Computed values

r²SCAN run on TiWNi6(0001) surface in P-6m2, #187 (remark: on the WNi3 side of (0001), S nearest to W, H to Ni) finished: ΔE‡_diss(H2S*, r²SCAN) = 0.13 eV, r2SCAN transition-state energy for H2S dissociation = -0.724 eV
r²SCAN run on Y2Pt4AlSi3(112) surface in P-4m2, #115 (remark: on (112), S next to Y, H to Pt and Y) finished: ΔE‡_diss(H2S*, r²SCAN) = 0.09 eV, r2SCAN transition-state energy for H2S dissociation = -0.64 eV
r²SCAN run on ZrPd4Au4(301) surface in I4/mmm, #139 (remark: on (301), S nearest to Zr, H to Pd) finished: ΔE‡_diss(H2S*, r²SCAN) = 0.02 eV, r2SCAN transition-state energy for H2S dissociation = -0.798 eV
r²SCAN run on FePd8 in I4/mmm, (301) surface (remark: on (301), next to Pd) finished: ΔE‡_diss(H2S*, r²SCAN) = 0.16 eV, r2SCAN energy of H2S fragments coadsorbed on neighboring sites = -1.58 eV
r²SCAN run on Mg2MnPd5(041) surface in Pbam, #55 (remark: on (041), S next to Mn and Pd, H to Pd) finished: ΔE‡_diss(H2S*, r²SCAN) = 0.00 eV, r2SCAN transition-state energy for H2S dissociation = -0.447 eV
r²SCAN run on BaPd4P2 in Cmmm, (010) surface (remark: on (010), S next to Ba, H to Ba and Pd) finished: ΔE‡_diss(H2S*, r²SCAN) = 0.23 eV, r2SCAN transition-state energy for H2S dissociation = -0.381 eV
r²SCAN run on Fe7Pt6(0001) surface in R-3m, #166 (remark: on the Pt side of (0001), S nearest to Fe, H to Pt) finished: ΔE‡_diss(H2S*, r²SCAN) = 0.05 eV, r2SCAN transition-state energy for H2S dissociation = -0.545 eV
r²SCAN run on ScNiB4(211) surface in Pbam, #55 (remark: on (211), next to Sc) finished: ΔE‡_diss(H2S*, r²SCAN) = 0.14 eV, r2SCAN transition-state energy for H2S dissociation = -0.576 eV
r²SCAN run on MnP-type platinum silicide(101) surface (remark: on (101), next to Pt) finished: ΔE‡_diss(H2S*, r²SCAN) = 0.09 eV, r2SCAN transition-state energy for H2S dissociation = -0.72 eV
r²SCAN run on Sc4Ni3Ru(110) surface in P4/mmm, #123 (remark: on (110), S nearest to Ru and Sc, H to Ni) finished: ΔE‡_diss(H2S*, r²SCAN) = 0.17 eV, r2SCAN transition-state energy for H2S dissociation = -0.976 eV